compound; symmetry; theory; result
Y2Ir2Cu; Immm; r2SCAN meta-GGA; minimum anti-site pair energy 0.48 eV
Ni2Te4Br; Cmcm; r2SCAN+rVV10; "D_calc 6.65 g cm⁻³; decomposition energy ΔEd (compound minus competing phases) 66 meV/atom; energy of cohesion 3.29 eV/atom; electronic density of states at the Fermi level N(EF) 0.42 per eV per atom"